DFT results

V2BC (Amm2)
functional: r²SCAN
average volume per atom: 8.6 Å³/atom

Mg2AlIn3O8 (R-3m)
functional: GGA-PBEsol
average volume per atom: 12.0 Å³/atom

Hf4AlAsN2 (P-6m2)
functional: r²SCAN
DOS near E_F (about ±0.2 eV): 0.300 states/eV per atom

NiSn2 (I4/mcm)
functional: GGA-PBEsol
(ρλ)_c: 11.54 10⁻¹⁶ Ω m²

ZrVBr6 (P-31m)
functional: r²SCAN+D3(BJ)-ATM
magnetic moment per atom: 0.00 μB/atom

Cs3K2AgSb2 (R-3m), -4.5% biaxial strain parallel to (0001)
functional: GGA-PBEsol
E_strain: 22.71 meV/atom
avg. in-plane stress (+ = tension): -2.209 GPa

Mg3AlGaS6 (R3m)
functional: MACE-MPA-0 (machine-learned potential)
Voigt–Reuss–Hill shear modulus: 17.15 GPa
Hill Young's modulus E_H: 46.77 GPa
c11: 82.45 GPa
c12: 46.23 GPa
c13: 41.09 GPa
c33: 91.15 GPa

NiAs-type TiAs (P63/mmc), at 2 GPa
functional: vdW-DF3-opt1
calculated energy band gap: 0.00 eV

MgZr3C (Pm-3m)
functional: PET-MAD-S 1.6 (machine-learned potential)
remark: without LO-TO splitting
maximum zone-center phonon frequency (no LO-TO splitting): 537 cm-1

KHIBr (P63mc)
functional: GGA-PBEsol
Voigt–Reuss–Hill shear modulus: 1.48 GPa
Hill Young's modulus E_H: 4.19 GPa
highest phonon frequency at q = 0 for the cell used in the calculation: 1460 cm-1
KHBr2–KHI2 mixing energy (P63/mmc endmembers as reference): 2.342 meV/atom
isotropic Poisson ratio (VRH): 0.417
polycrystalline longitudinal sound velocity: 2.022 km/s

Cs4Au2HCl (P2/m)
functional: GGA-PBEsol
formation energy from the elements: -0.60 eV atom⁻¹

HfTiSSe3 (P3m1), at 1.5 GPa
functional: MS2
DOS near E_F (about ±0.2 eV): 0.099 states/eV per atom

TiMoSiC3 (P3m1)
functional: optB88-vdW
DOS near E_F (about ±0.4 eV): 0.270 states/eV per atom

BiSbOS2 (P4/nmm), -1.5% biaxial strain in the (001) plane
functional: SevenNet-l3i5+D3(BJ) (machine-learned potential)
E_strain: 5.163 meV/atom
avg. in-plane stress (+ = tension): -2.746 GPa

HgZn3S2Se2 (Pmm2)
functional: GGA-PBEsol
remark: doubtful
static k value: 13.3

Rh5Zn (P4/mmm), +1.6% biaxial strain parallel to (001)
functional: mBEEF
DOS near E_F (about ±0.2 eV): 1.191 states/eV per atom
E_strain: 7.555 meV/atom
avg. in-plane stress (+ = tension): 5.762 GPa

LiCa2AsO (P4/mmm)
functional: PBEsol+D3
Voigt–Reuss–Hill shear modulus: 57.73 GPa
Hill Young's modulus E_H: 135.9 GPa
c11: 164.1 GPa
c12: 33.02 GPa
c13: 29.74 GPa

Na2CuAsS4 (I-42m), constrained to the Na2CuSbS4 lattice
functional: GGA-PBEsol
lowest zone-center optical phonon frequency (negative if imaginary): 75.08 cm-1

TiAgCu4 (F-43m)
functional: vdW-DF
formation energy from the elements: -0.02 eV atom⁻¹

InSe (F-43m)
functional: r²SCAN+D4
average volume per atom: 34.1 Å³/atom

Ba2SrMg (F-43m)
functional: LAK
formation energy from the elements: 0.05 eV atom⁻¹

ZrSnO4 (I-4m2), +0.8% biaxial strain parallel to (001)
functional: HSE06+BSE
E_B of the lowest-lying direct exciton: 0.441 eV
excitation energy of the lowest-lying bright excitonic state: 4.713 eV
index of refraction n at a wavelength of 589 nm accounting for electron-hole attraction: 2.086

chalcostibite CuSbS2, +3% [100] uniaxial strain
functional: r²SCAN+rVV10
E_strain: 5.758 meV/atom
uniaxial stress (+ tensile, − compressive): 2.962 GPa

KIF6 (R-3)
functional: r²SCAN+D4
electron effective mass: 2.51 m_e